Computed values

| crystal | symmetry | system | theory | remark | result |
|---|---|---|---|---|---|
| breakdown of CH2C(C)CH2 already adsorbed on Al-terminated θ-CuAl2(001) into co-products CH2CC* and CH2* | - | - | rev-vdW-DF2 | not checked against measurements; the surface itself rearranges | reaction energy (each species adsorbed separately) 0.15 eV |
| clean TiN(100) vs. amorphous Si3N4 (4.3 NH2/nm², 4.3 NH/nm²) | - | initial uptake of bis(ethylcyclopentadienyl)ruthenium after the inhibitor pyridine (100 Pa; a layer with a one-molecule gap in each cell wherever it stays), precursor supplied at 10 Pa | transition-state theory on r²SCAN+rVV10 (no better than guessing on published processes) | this method missed its lab check on sticking probabilities; first steps on ideal surfaces, not a film's selectivity; one patch of a glass that a learned potential made; the slab has a lower form; this approach missed its lab check on selectivity; uptake on Si3N4 is rough; uptake on TiN(100) may be too low | log10 of the uptake rate on TiN(100) over that on Si3N4 (150 °C) -44.9; log10 of the uptake rate on TiN(100) over that on Si3N4 (250 °C) -36.2; log10 of the uptake rate on TiN(100) over that on Si3N4 (350 °C) -30.3 |
| Si(111), with one H on each top Si atom | - | Cl atom (in ClF, which has no bond to the surface; bonded to F) of reacted ClF3 (split into ClF (with no bond to the surface) and 2 × F (on Si)), coverage 0.87 per nm² | r²SCAN on r²SCAN+rVV10 geometries | other products may be lower | Bader charge of Cl (ground state) 0.38 e |
| heavily doped Si (Fd-3m) with Ga substituting for 1.56% of the host atoms (7.7×10²⁰ cm⁻³) | - | neutral dopants in a periodic supercell, undoped r2SCAN lattice parameters, without SOC | HSE06 on r²SCAN geometries | not checked against measurements | Fermi level below the valence band edge (undoped host with as many holes in jellium) 0.259 eV |
| the reaction MoOBr2* → MoOBr* + Br* on Mo(111) | - | - | rev-vdW-DF2 | this method puts whole depositions too far uphill | reaction energy (each species adsorbed separately) -0.28 eV |
| Si-N hydrolysis in Si(NH2)3-N(SiH3)2 (SiN cluster model, aqueous, F⁻-assisted) | - | 3 extra explicit H2O, [etchant] = 1 M, associative pathway | r²SCAN-D4/SMD//B3LYP-D4 | this method missed its lab check | Gibbs energy of the reactant complex relative to the separated reactants (25 °C) 16.5 kJ/mol; Gibbs energy of the first transition state relative to the separated reactants (Si-O forms and 2 H transfers, 25 °C) 74.4 kJ/mol; Gibbs energy of the intermediate relative to the separated reactants (adduct, 25 °C) -0.2 kJ/mol; Gibbs energy of the second transition state relative to the separated reactants (Si-N breaks and 2 H transfers, 25 °C) 74.7 kJ/mol; Gibbs energy of the product complex relative to the separated reactants (25 °C) -32.1 kJ/mol |
| W(CO)6 on hydroxylated anatase TiO2(001) with 4.7 terminal OH per nm² | - | coverage 0.78 × 10¹⁴ cm⁻², molecular state | ωB97M-V//r²SCAN+rVV10 | not checked against measurements; the real surface's reconstruction is left out | adsorption energy (negative if bound) -0.62 eV |
| orthorhombic disilicon dinitride oxide | Cmc2_1, no. 36 | Sn atom occupying a Si lattice site, charge -1, spin 1/2, about C1 symmetry, nucleus: Sn with 1 O at 2.02 Å and 3 N at 2.05 to 2.11 Å, part of the defect and with the most spin | PBEsol on HSE06 geometries | this charge is never the stable one | net spin on the atom (in its Voronoi cell) 0.404 electrons |